Calculated properties

Ca2CdBi2 (Cmc21), Hg substituting for Cd, 1 in 6 by vdW-DF → computed gap between filled and empty levels 0.081 eV
orthorhombic Au₃Lu (Pmmn) by HSE06 → elastic Debye temperature 185.2 K